DFT results

Crystal; Symmetry; Case; Theory; Remark; Surface energy γ [J/m^2]; experimental value
NiFeSi2(010) slab; Pmn21; film thickness 5.3 Å; LDA; doubtful: it includes the strain energy of another functional's geometry; 3.4; -
TlInS2-II; R-3m; (11-20) surface, 7.7 Å film; PBE; doubtful: it includes the strain energy of another functional's geometry; 0.2; -
ZnMgO2(100) slab; Pmn21; film thickness 5.0 Å; CHGNet 0.3.0+D3(BJ) (machine-learned potential); -; 1.3; -
NaCl-type CsF(110) slab; -; film thickness 12.8 Å; PBEsol; -; 0.3; -
V4ScN5(101) slab; P4/mmm; film thickness 8.5 Å; SevenNet-0 (machine-learned potential); doubtful: the cells may differ in a second way, such as a distortion that only some of them made, so their differences needn't come from the stated change; -0.4; -
CdHgS2(10-10) slab; P63mc; film thickness 7.2 Å; PET-OMat-S+D3(BJ) (machine-learned potential); -; 0.5; -
alpha-cristobalite SiO2; P41212; (001) surface, 8.8 Å film; LDA; doubtful: it includes the strain energy of another functional's geometry; 2.3; SiO2 (phase not stated): mean surface energy 0.3 J/m²
AlBN2(11-20) slab; P3m1; film thickness 8.6 Å; WC; doubtful: it includes the strain energy of another functional's geometry; 1.1; -
H-LaBO3(010) slab; P21/m; film thickness 7.7 Å; MACE-MPA-0 (machine-learned potential); -; 1.1; -
Heusler SnMnNi2(110) slab; -; film thickness 6.3 Å; r2SCAN+rVV10; doubtful: it includes the strain energy of another functional's geometry; 1.6; -
RhMnP4(110) slab; P2/m; film thickness 7.3 Å; CHGNet 0.3.0 (machine-learned potential); -; 0.6; -
GaInP2(11-20) slab; R-3m; film thickness 5.7 Å; PET-OMat-S (machine-learned potential); -; 0.6; -
body-centered cubic K(111) slab; -; film thickness 7.5 Å; PBEsol; -; 0.1; K (bcc, Im-3m): mean surface energy 0.149 J/m²
Be4CdS3Se2(11-20) slab; R3m; film thickness 3.6 Å; MACE-MPA-0 (machine-learned potential); -; 0.3; -
YNi2B2C; I4/mmm; (100) surface, 7.0 Å film; PBEsol; -; 2.4; -
GaNi3(111) slab; Pm-3m; film thickness 4.1 Å; WC; doubtful: it includes the strain energy of another functional's geometry; 1.9; -